DFT results

We ran r2SCAN molecular dynamics on the recoil ejection of HfCl from the surface of hydroxylated monoclinic HfO2(001), with 7.6 bridging OH per nm², then modified (OH replaced by Cl: 0.9 per nm²) (kick along the outward normal to the group HfCl as a whole with ligands that it shared with its neighbours, which has 5 Hf-O and 1 Cl-Hf bonds to the surface and whose Hf lies 1.80 Å below the highest atom, 1.06 nm² cell at 0 K) (remark: not checked against measurements; may be off, as the trajectory didn't conserve energy well; it passes close to another atom; the threshold for a recoil of one of its atoms alone could be quite different) and found that its critical recoil energy for the Hf to be ejected as HfClO(OH) is 17.9 eV.